Crystal, Symmetry, Method, Result
Ta3Co5, Cmmm, r²SCAN, density of states within about 0.4 eV of the Fermi level 0.864 states/eV per atom; highest zone-centre vibration of the computed cell 242.9 cm⁻¹
Ti10PbSi (titanium lead silicide), "C2/m, monoclinic", BEEF-vdW, density of states within about 0.4 eV of the Fermi level 1.303 states/eV per atom